First-principles data

formula & symmetry & functional & density [g/cm3] & energy relative to competing phases [meV/atom] & atomisation energy per atom [eV/atom] \\
\hline
Ba3SiO5 & I4/mcm & DFT (r2SCAN) & 5.75 & -5 & 5.93 \\